Simulation summary

Within r2SCAN+SOC, the (010) surface of Mg2La3Au3Sn [Amm2] (6.5 Å film) (remark: doubtful: it includes the strain energy of another functional's geometry) is found to have a specific surface energy of 1.2 J/m2.

An indium-on-niobium substitution in trigonal Nb1 S1 [P-3m1] (substituted fraction x = 1/18) was studied in HSE, where its density of states within about 0.4 eV of the Fermi energy equals 0.457 states/eV per atom.

Within GGA-PBEsol, a neutral Zr vacancy (12-fold site) in Zr4PdAg [P4/mmm] (24-atom cell, from the pure elements) is found to have an energy of formation of 2.9 eV.

Within WC, the (100) tetragonal K1 P2 Rh2 surface [I4/mmm] (3.9 Å slab) is found to have a specific surface energy of 1.2 J/m2.

Within GGA-PBEsol, Mg2Ge2PAs3 [C2] is found to have a mean atomic volume of 24 Å³/atom.

A neutral native antimony interstitial in rhombohedral Sb1 Te2 Ti2 [R-3m] (35-atom host supercell, chemical potentials taken from the elemental phases) was studied in r2SCAN+D3(BJ)+SOC (remark: doubtful: it includes the strain energy of another functional's geometry), where its energy of formation equals 2.2 eV.

hexagonal Ni3 Zn4 [P6_3/m] was studied in r²SCAN, where its a equals 6.821 Å and its unit-cell parameter c equals 4.150 Å.

The (110) surface of Y4AgZn [P4/mmm] (10.0 Å film) was studied in r²SCAN, where its density of states within about 0.2 eV of the Fermi energy equals 1.219 states/eV per atom.

Within r²SCAN, C15 NbCr2 [Fd-3m] is found to have a density of states within about 0.4 eV of the Fermi energy of 1.025 states/eV per atom.

Within v2-sregTM, MgSn2 [C2/m] is found to have a computed band gap E_g of 0.0 eV.

Within r2SCAN+SOC, the (100) tetragonal In1 Te1 Zr1 surface [I4/mmm] (6.0 Å slab) is found to have a vacuum work function of 4.2 eV.

A germanium-on-aluminum substitution in tetragonal ordered In0.25Ga0.25Al0.5P [I-42m] (substituted fraction x = 1/16) was studied in PET-MAD-S 1.6 (machine-learned potential), where its energy of substitution equals 1.5 eV.

the (110) cubic F6 Re1 Sr1 surface [Fm-3m] (9.2 Å slab) was studied in r²SCAN, where its specific surface energy equals 0.6 J/m2.

Within SOGGA, monoclinic Ba6 Ir1 O2 [C2/m] is found to have a computed band gap E_g of 0.0 eV.

Within HSE, tetragonal Ni5 Rh4 [I4/mmm] (remark: doubtful: the run may have ended in a false, metastable or unconverged electronic or spin state) is found to have a net spin moment of 1.0 μ_B/atom.

Within GGA-PBEsol, monoclinic Co5 Ni2 Ru3 [Cm] is found to have a net spin moment of 0.7 μ_B/atom.

Within HSE, the (11-20) rhombohedral Br1 F6 Rb1 surface [R-3m] (11.7 Å slab) is found to have an EA of 3.7 eV.

A tungsten-on-tantalum substitution in trigonal Si2 Ta1 [P3_112] (substituted fraction x = 1/9) was studied in TPSS (remark: doubtful: it includes the strain energy of another functional's geometry), where its energy of substitution equals 0.6 eV.

A phosphorus-on-arsenic substitution in hexagonal As1 K1 Rb2 [P6_3/mmc] (substituted fraction x = 1/8) was studied in GGA-PBEsol, where its energy of substitution equals 0.4 eV.

A neutral missing selenium atom (site 1 of 5) in monoclinic Nb1 Se5 Te3 W3 [Cm] (24-atom host supercell, chemical potentials taken from the elemental phases) was studied in rev-vdW-DF2 (remark: doubtful: it includes the strain energy of another functional's geometry), where its energy of formation equals 3.3 eV.

the (010) monoclinic ordered Cd0.25Hg0.25Zn0.5Te surface [Cm] (11.1 Å slab) was studied in HSE12, where its EA equals 3.5 eV.

Ru substituting for Pt in A15 Nb3Pt [Pm-3n] (25% Ru) was studied in PBEsol+DMFT, where its largest lasting magnetic moment of any d shell in the paramagnetic regime equals 0.090 Bohr magnetons and its largest instantaneous d-shell magnetic moment equals 1.732 Bohr magnetons.

Within GGA-PBEsol, the (11-20) surface of Pt2PdNi3 [P3m1] (4.0 Å film) is found to have a specific surface energy of 2.3 J/m2.

Within SG4, a neutral Ge-on-Si antisite (site 2 of 8) in Sn3Ge3Si8 [P1] (42-atom cell) is found to have a density of states within about 0.4 eV of the Fermi energy of 0.080 states/eV per atom.